First-principles data

PBEsol+DMFT gives FeGa4Al (I4/mcm) (+1% uniaxial strain along [110]) a largest lasting moment of a d shell in the paramagnet of 0.490 μB, a largest instantaneous moment of a d shell of 1.726 μB and a mass enhancement of the quasiparticles of 1.406.
PBEsol+DMFT gives Ni₂MnTaO₆ (nickel manganese tantalum oxide) (R3, #146) a largest lasting moment of a d shell in the paramagnet of 3.864 μB and a largest instantaneous moment of a d shell of 3.936 μB.
PBEsol+DMFT gives FePtNi2 (P4/mmm) a largest lasting moment of a d shell in the paramagnet of 2.649 μB and a largest instantaneous moment of a d shell of 2.844 μB.
PBEsol+DMFT predicts that D022 VAl₃ (I4/mmm, #139) ((110)-plane biaxial strain: +2%) has a largest lasting moment of a d shell in the paramagnet of 0.202 μB, a largest instantaneous moment of a d shell of 1.863 μB and a mass enhancement of the quasiparticles of 1.278.
PBEsol+DMFT predicts that the Co-Ga compound Co₃Ga (Pm-3m, #221) ((001)-plane biaxial strain: -2%) has a largest lasting moment of a d shell in the paramagnet of 0.724 μB, a largest instantaneous moment of a d shell of 1.558 μB and a mass enhancement of the quasiparticles of 2.214.
PBEsol+DMFT gives Ti4NiGaN2 (P-6m2) (-1.5% uniaxial strain along [1-100]) a largest lasting moment of a d shell in the paramagnet of 0.100 μB, a largest instantaneous moment of a d shell of 1.549 μB and a mass enhancement of the quasiparticles of 1.220.
PBEsol+DMFT gives the Y-Co-Zn compound Y₃CoZn₂ (P4/mmm, #123) a largest lasting moment of a d shell in the paramagnet of 0.499 μB, a largest instantaneous moment of a d shell of 1.509 μB and a mass enhancement of the quasiparticles of 1.471.
PBEsol+DMFT gives V₃WCN₂ (Imm2, #44) a largest lasting moment of a d shell in the paramagnet of 0.267 μB, a largest instantaneous moment of a d shell of 1.789 μB and a mass enhancement of the quasiparticles of 1.309.
PBEsol+DMFT gives Mg₄Cu₂S₅O (C2/m, #12) a largest lasting moment of a d shell in the paramagnet of 0.000 μB, a largest instantaneous moment of a d shell of 0.504 μB and a mass enhancement of the quasiparticles of 1.010.
PBEsol+DMFT gives Ta₂VWC₃ (tantalum vanadium tungsten carbide) (Cm, #8) a largest lasting moment of a d shell in the paramagnet of 0.144 μB, a largest instantaneous moment of a d shell of 1.782 μB and a mass enhancement of the quasiparticles of 1.092.
PBEsol+DMFT predicts that the Pd-Al compound Pd₃Al (Pm-3m, #221) has a largest lasting moment of a d shell in the paramagnet of 0.045 μB, a largest instantaneous moment of a d shell of 0.698 μB and a mass enhancement of the quasiparticles of 1.068.
PBEsol+DMFT gives Mn₂Ir₂Co₂GaSi (P-4m2, #115) a largest lasting moment of a d shell in the paramagnet of 3.584 μB and a largest instantaneous moment of a d shell of 3.739 μB.
PBEsol+DMFT predicts that the Rh-Pd compound RhPd₃ (Cmmm, #65) has a largest lasting moment of a d shell in the paramagnet of 0.311 μB, a largest instantaneous moment of a d shell of 1.312 μB and a mass enhancement of the quasiparticles of 1.288.
PBEsol+DMFT gives B2 RuAl (Pm-3m) (+3% shear strain between [001] and [110]) a largest lasting moment of a d shell in the paramagnet of 0.145 μB, a largest instantaneous moment of a d shell of 1.407 μB and a mass enhancement of the quasiparticles of 1.208.
PBEsol+DMFT gives Co₂HfZr₂S₈ (cobalt hafnium zirconium sulfide) (C2/m, #12) a largest lasting moment of a d shell in the paramagnet of 0.450 μB, a largest instantaneous moment of a d shell of 1.392 μB and a mass enhancement of the quasiparticles of 1.515.
PBEsol+DMFT gives the Fe-Pt-Ga compound FePt₂Ga (I4/mmm, #139) (+2% uniaxial deformation along [001]) a largest lasting moment of a d shell in the paramagnet of 2.676 μB and a largest instantaneous moment of a d shell of 2.839 μB.
PBEsol+DMFT predicts that the Nb-Ni-Al compound Nb₂NiAl₃ (R-3m, #166) has a largest lasting moment of a d shell in the paramagnet of 0.134 μB, a largest instantaneous moment of a d shell of 1.741 μB and a mass enhancement of the quasiparticles of 1.150.
PBEsol+DMFT predicts that Sr₂CoH₅ (strontium cobalt hydride) (I4mm, #107) (fixed Sr₂IrH₅ cell) has a largest lasting moment of a d shell in the paramagnet of 0.136 μB and a largest instantaneous moment of a d shell of 1.228 μB.
PBEsol+DMFT predicts that Zr₄Co₃NiSi₄ (zirconium cobalt nickel silicide) (I-42m, #121) ((001)-plane biaxial strain: +0.5%) has a largest lasting moment of a d shell in the paramagnet of 0.374 μB, a largest instantaneous moment of a d shell of 1.420 μB and a mass enhancement of the quasiparticles of 1.252.
PBEsol+DMFT predicts that the Nb-Co-Ni-Ag compound NbCo₃NiAg (R3m, #160) has a largest lasting moment of a d shell in the paramagnet of 0.446 μB, a largest instantaneous moment of a d shell of 1.760 μB and a mass enhancement of the quasiparticles of 1.710.
PBEsol+DMFT gives the Ir-Rh compound Ir₃Rh (I4/mmm, #139) a largest lasting moment of a d shell in the paramagnet of 0.083 μB, a largest instantaneous moment of a d shell of 1.282 μB and a mass enhancement of the quasiparticles of 1.047.
PBEsol+DMFT gives the V-Mn-Co compound V₅MnCo₄ (P4/mmm, #123) a largest lasting moment of a d shell in the paramagnet of 0.831 μB, a largest instantaneous moment of a d shell of 1.990 μB and a mass enhancement of the quasiparticles of 2.109.
PBEsol+DMFT predicts that V2CuGa (Ama2) has a largest lasting moment of a d shell in the paramagnet of 0.576 μB, a largest instantaneous moment of a d shell of 2.038 μB and a mass enhancement of the quasiparticles of 1.456.
PBEsol+DMFT gives the Mn-Cu compound Mn₃Cu (Pmmn, #59) a largest lasting moment of a d shell in the paramagnet of 1.064 μB, a largest instantaneous moment of a d shell of 2.328 μB and a mass enhancement of the quasiparticles of 2.189.